Simulation summary

* YCoF5 [C2/c]: r2SCAN+U √⟨u_a²⟩ of Y at 298 K 0.073 angstrom, root-mean-square displacement of yttrium atoms along b at 298 K 0.080 angstrom, root-mean-square displacement of yttrium along the c axis at 298 K 0.079 angstrom, √⟨u_a²⟩ of Co at 298 K 0.077 angstrom, root-mean-square displacement of cobalt atoms along b at 298 K 0.082 angstrom, root-mean-square displacement of cobalt along the c axis at 298 K 0.083 angstrom
* Ba3ZnTa2O9 [P-3m1]: r2SCAN meta-GGA constant-volume specific heat capacity at 298 K 0.312 J/(g K)
* matlockite-type calcium hydride bromide, hole carriers: HSE06 + SOC thermoelectric power (TEP) at 300 K with doping of 1e+18 per cubic centimetre 538 μV K⁻¹, thermoelectric power (TEP) at 300 K with doping of 1e+19 per cubic centimetre 342 μV K⁻¹, thermoelectric power (TEP) at 300 K with doping of 1e+20 per cubic centimetre 166 μV K⁻¹, thermoelectric power (TEP) at 300 K with doping of 1e+21 per cubic centimetre 89 μV K⁻¹
* Sr3ZnPdO6 [R-3c], at 300 K: r2SCAN meta-GGA phonon thermal conductivity along the a axis 2.1 W/(m K), lattice contribution to the b-axis thermal conductivity 2.1 W/(m K), lattice thermal conductivity along [001] 3.3 W/(m K)
* ordered MgSe0.5S0.5 [R-3m], n-type conduction: HSE06 + SOC thermoelectric power (TEP) at 900 K with doping of 1e+18 per cubic centimetre -586 μV K⁻¹, thermoelectric power (TEP) at 900 K with doping of 1e+19 per cubic centimetre -388 μV K⁻¹, thermoelectric power (TEP) at 900 K with doping of 1e+20 per cubic centimetre -200 μV K⁻¹, thermoelectric power (TEP) at 900 K with doping of 1e+21 per cubic centimetre -65 μV K⁻¹
* ordered Ge0.5Si0.5 [Pmma]: r2SCAN meta-GGA √⟨u_a²⟩ of Ge at 298 K 0.080 angstrom, root-mean-square displacement of germanium atoms along b at 298 K 0.080 angstrom, root-mean-square displacement of germanium along the c axis at 298 K 0.079 angstrom, √⟨u_a²⟩ of Si at 298 K 0.079 angstrom, root-mean-square displacement of silicon atoms along b at 298 K 0.081 angstrom, root-mean-square displacement of silicon along the c axis at 298 K 0.079 angstrom
* CuAlGeSe4 [I-4], at 300 K: r2SCAN meta-GGA frequency at which the normalised accumulated lattice thermal conductivity reaches 50% 39 1/cm, frequency at which the normalised accumulated lattice thermal conductivity reaches 90% 61 1/cm
* LaZnSbS [R-3m], at 300 K: r2SCAN+rVV10 median speed of the phonons responsible for heat conduction along the hardest heat-flow direction 1.4 km s⁻¹, median τph (heat carriers, lowest-κ direction) 25 ps
* double perovskite Ca2AlTaO6, at 600 K: r2SCAN meta-GGA frequency at which the normalised accumulated lattice thermal conductivity reaches 50% 84 1/cm, frequency at which the normalised accumulated lattice thermal conductivity reaches 90% 381 1/cm
* Hf5Ge3 [P6_3/mcm], at 600 K: r2SCAN meta-GGA (remark: metallic, and in good metals electrons carry most of the heat; by r2SCAN, their part is 20 W/(m K) at 300 K; the lattice part leaves out scattering by electrons, so may be too high) phonon thermal conductivity along the a axis 3.5 W/(m K), lattice contribution to the b-axis thermal conductivity 3.5 W/(m K), lattice thermal conductivity along [001] 5.5 W/(m K)
* AlSiP3 [Pnma], hole carriers: HSE06 + SOC largest ratio of power factor to scattering time at 300 K 11 ×10¹⁰ W/(m K² s), largest ratio of power factor to scattering time at 600 K 23 ×10¹⁰ W/(m K² s), largest ratio of power factor to scattering time at 900 K 33 ×10¹⁰ W/(m K² s)
* SrMgSn [Pnma]: HSE06 + SOC S (undoped, τ ∝ 1/DOS, 300 K) 41 μV K⁻¹, S (undoped, τ ∝ 1/DOS, 600 K) 23 μV K⁻¹, S (undoped, τ ∝ 1/DOS, 900 K) 20 μV K⁻¹
* MgZnS2 [Pmc21]: r2SCAN meta-GGA electronic dielectric constant 4.50, ionic dielectric constant 2.90, index of refraction (n) 2.12, birefringence δ 0.030, R (below Eg) 0.129, high-frequency polarizability α∞ 10.9 Å³ per formula unit
* Zn2MnTeO6 [C2/c]: r2SCAN+U √⟨u_a²⟩ of Zn at 298 K 0.082 angstrom, root-mean-square displacement of zinc atoms along b at 298 K 0.083 angstrom, root-mean-square displacement of zinc along the c axis at 298 K 0.080 angstrom, √⟨u_a²⟩ of Mn at 298 K 0.113 angstrom, root-mean-square displacement of manganese atoms along b at 298 K 0.071 angstrom, root-mean-square displacement of manganese along the c axis at 298 K 0.071 angstrom
* antimony selenide iodide (SbSeI) [Pnma]: r2SCAN + SOC (remark: The undoped crystal's own electrons and holes change the coefficient by 10 μV/K or more up to 10¹⁸ per cm³ at 900 K, and the second set's often at heavier doping and lower temperature too. Those values hang on the gap, and on giving electrons and holes the same relaxation time. r2SCAN usually makes a gap too narrow. HSE06 gives these bands a gap of 1.81 eV) ratio of electrical conductivity to relaxation time at 900 K without doping 0.0021 ×10¹⁸ per Ω m s
* Ca2H3Br [P-3m1]: r2SCAN meta-GGA effective LO phonon energy ħω_LO 79 meV